r2SCAN-D4/SMD//B3LYP-D4 with 12 explicit outer waters run on the aqueous equilibrium [In(H2O)6]³⁺ + C6H18N4 ⇌ [In(C6H18N4)(H2O)2]³⁺ + 4 H2O, ligand, in any protonation state: triethylenetetramine (remark: the same calculation in ωB97M-V/SMD missed its lab check; the method's mean absolute error on like measurements is 2.9 log units) finished: log stability constant (log₁₀ K) at 25 °C = 19.2
DD-r2SCAN run on GaN (gallium mononitride), N vacancy defect paired with Mg at the Ga position, total magnetic moment 1 μB for q = +1 and 0 μB for q = 0 (remark: one charge is never the lowest (negative U); such values missed their lab check) finished: photon energy of vertical emission on electron capture at charge +1, if radiative = 1.64 eV, vertical defect-to-conduction-band transition energy, initial charge 0 = 3.51 eV, vertical emission energy for radiative hole capture at charge state 0 = 0.18 eV, vertical photoionization energy for hole emission from charge state +1 = 2.05 eV
DFT (r2SCAN) run on BeO (beryllium monoxide) (P6_3mc), brittle cleavage parallel to the (0001) crystallographic plane, wz, cut across a 1.65 Å interplanar spacing, Be/O terminations on opposite sides (remark: on a k-mesh that may miss the band edges) finished: calculated band-gap energy at an unrelaxed cleavage opening of 0.15 Å = 8.06 eV, calculated band-gap energy at an unrelaxed cleavage opening of 0.3 Å = 7.18 eV, calculated band-gap energy at an unrelaxed cleavage opening of 0.45 Å = 6.14 eV, calculated band-gap energy at an unrelaxed cleavage opening of 0.6 Å = 5.05 eV, calculated band-gap energy at an unrelaxed cleavage opening of 0.8 Å = 3.66 eV, calculated band-gap energy at an unrelaxed cleavage opening of 1.05 Å = 2.18 eV
DFT (PBEsol) run on bare Mo(110), band of the umbrella of CH3 bonded to Al (one mode per cell) at the reacting site after the step AlMe3 → AlMe2* + Me*, 1.1 nm² cell (remark: such values missed their lab check in r2SCAN+rVV10; the product may have lower forms) finished: band position (harmonic approximation) = 1123 cm-1